DFT results

alpha-GaN, rhenium replacing gallium (ReGa), charge +1, spin 1/2, about Cs symmetry, nucleus: Ga with 4 N at 1.94 to 1.98 Å, 3.28 Å from the atom with the most spin, mean of 2 alike | r²SCAN on HSE06 geometries (remark: the isotropic part lacks core polarization; in a test radical the isotropic part was over 25% off the all-electron value) | isotropic hf interaction constant a of ⁶⁹Ga: 42.2 MHz | axial hyperfine coupling constant b of ⁶⁹Ga (with A∥ = a + 2b): 3.48 MHz
beta-Ga2O3 [C2/m], Mg on Ga's site next to Mg on Ga's site, charge +1, spin 3/2, on the Ga site with 6 O at a mean 2.00 Å and the Ga site with 6 O at a mean 2.00 Å, about C1 symmetry, nucleus: Ga with 4 O at 1.80 to 1.91 Å, 1.91 Å from the atom with the most spin | DD-PBE0 on HSE06 geometries (remark: the isotropic part lacks core polarization) | isotropic hf interaction constant a of ⁶⁹Ga: -26.5 MHz | axial hyperfine coupling constant b of ⁶⁹Ga (with A∥ = a + 2b): 0.74 MHz